r²SCAN run on N on O's site in amorphous In-Ga oxide (In:Ga = 1:1), charge -1, as a nitride ion, with N bonded to Ga at 1.90 Å, Ga at 1.93 Å, Ga at 2.00 Å (remark: a learned potential made the glass) finished: maximum harmonic wavenumber ν̃_max of the defect atoms, host held fixed = 667 cm^-1, Bader charge of that N = -1.60 e
r²SCAN run on interstitial H2O (molecular or as 2 OH) in amorphous InGaZnO4 quenched at 270 K/ps, charge 0, as two hydroxyls, with O bonded to Zn at 2.12 Å, In at 2.20 Å, In at 2.26 Å, and O bonded to Zn at 1.92 Å, In at 2.10 Å (remark: a learned potential made the glass) finished: maximum harmonic wavenumber ν̃_max of the defect atoms, host held fixed = 3741 cm^-1, average net Bader charge on that O = -1.29 e
r²SCAN run on F_O in amorphous In-Ga-Zn-O (In:Ga:Zn = 1:4:1), charge -1, as a fluoride ion, with two electrons trapped near it, with F bonded to Ga at 1.89 Å, In at 2.34 Å (remark: a learned potential made the glass) finished: maximum harmonic wavenumber ν̃_max of the defect atoms, host held fixed = 416 cm^-1, Bader charge of that F = -0.80 e
r²SCAN run on N-for-O substitution in amorphous Ga-Zn oxide with 1 Ga to every 5 Zn, charge -1, as a nitride ion, with N bonded to Ga at 1.88 Å, Zn at 1.92 Å, Zn at 1.96 Å, Zn at 1.97 Å (remark: a learned potential made the glass) finished: maximum harmonic wavenumber ν̃_max of the defect atoms, host held fixed = 741 cm^-1, Bader charge of that N = -1.56 e